Simulation summary

- SnPt3Se8 in C2/m, (100)-plane biaxial strain: -1%: PBE+D3(BJ) near-Fermi-level density of states (DOS, window half-width ≈ 0.4 eV) 0.213 states/eV per atom, ΔE vs. the undeformed cell 1.982 meV atom⁻¹, average in-plane stress (tensile positive) -1.526 GPa
- LiPrTl2 in R-3m: PBE (remark: doubtful) near-Fermi-level density of states (DOS, window half-width ≈ 0.4 eV) 1.337 states/eV per atom
- TiTa5Al6 in P2/m, external pressure of 12 GPa: r2SCAN near-Fermi-level density of states (DOS, window half-width ≈ 0.4 eV) 0.418 states/eV per atom
- CdSn2Se2Te in C2: PBEsol near-Fermi-level density of states (DOS, window half-width ≈ 0.4 eV) 0.158 states/eV per atom
- Au3PdCu4Sn4 in Amm2: rSCAN near-Fermi-level density of states (DOS, window half-width ≈ 0.4 eV) 0.291 states/eV per atom
- TaSi2C3 in P3m1: PBE near-Fermi-level density of states (DOS, window half-width ≈ 0.4 eV) 0.286 states/eV per atom
- LiV2O4 in P21/m, -4.5% uniaxial strain along [001], other dimensions held: PBE+rVV10L near-Fermi-level density of states (DOS, window half-width ≈ 0.4 eV) 0.511 states/eV per atom, spin polarisation near the Fermi level 89.92 %, largest single-site spin moment (m_max) 1.382 μ_B
- Co3NiSi8 in R-3m, +3% biaxial strain in the (0001) plane: PBE near-Fermi-level density of states (DOS, window half-width ≈ 0.4 eV) 0.314 states/eV per atom, ΔE vs. the undeformed cell 22.33 meV atom⁻¹, average in-plane stress (tensile positive) 9.223 GPa